According to B3LYP-D4/C-PCM, the second intermediate in the aqueous cleavage of the B-N bond of B(NH2)2-NHB(NH2)2 (a cluster model of boron nitride) by OH⁻ (3 further explicit waters, etchant at 1 mol/L, associative path; at this point: adduct) has a B–N distance to the leaving group of 1.665 Å, a d(B–O) of the new bond of 1.479 Å and an angle between the newly bound group and the leaving group at the reaction center of 106 degrees.